Calculated properties

- TaNb3As2P2 (Pmm2): DFT-LDA calculated band gap 0.0 eV